Calculated properties

PBEsol run on MgZrPd (P31m), neutral Pd vacancy (9-fold site), 27-atom cell (remark: doubtful: the average over energy may be far from the value at the Fermi level itself, and can even change the other way) finished: electronic density of states near the Fermi level (within about 0.4 eV) = 0.886 states/eV per atom
PBEsol run on ordered MgTe0.25Se0.75 (Pm-3m) finished: median ħω of optical transitions = 5.055 eV, enthalpy of mixing ΔH_mix from the Fm-3m end members MgSe and MgTe = 43.43 meV per atom
r2SCAN+D3(BJ)-ATM run on SnAg3 (I4/mmm), (100) face, t_film = 8.4 Å (remark: doubtful: the k-mesh, or the interpolation on it, may be too coarse) finished: electronic density of states near the Fermi level (within about 0.2 eV) = 0.411 states/eV per atom
HSE06 run on double perovskite BiLuSr2O6, Y_Lu, 1 of 4 replaced (remark: doubtful: it includes the strain energy of another functional's geometry) finished: ΔE_sub = -0.07 eV
PBEsol run on TlAgI2 (I4/mcm), (100) face, t_film = 8.2 Å finished: theoretical energy band gap = 1.56 eV
HISS run on Pd2ZrO6 (P-31m), (11-20) face, t_film = 7.6 Å finished: theoretical energy band gap = 2.29 eV
r²SCAN run on Ru2MnAs (Fm-3m), (110) face, t_film = 6.3 Å finished: surface energy = 1.54 J/m²
HSE06 run on InBaP (Pnma), (100) face, t_film = 15.2 Å (remark: doubtful: it includes the strain energy of another functional's geometry) finished: surface energy = 0.80 J/m²